First-principles data

At the HSE06 level, the $\mathrm{Ir_{Si}}$ defect in silicon (charge 0, spin 1/2, about C3v symmetry, nucleus: Si with 4 Si at 2.35 to 2.36 Å, 5.86 Å from the atom with the most spin, mean of 3 alike) (remark: the isotropic part lacks core polarization) shows an isotropic ²⁹Si hyperfine coupling a of -19.7 MHz and an axial ²⁹Si hyperfine coupling b (A∥ = a + 2b) of -3.17 MHz.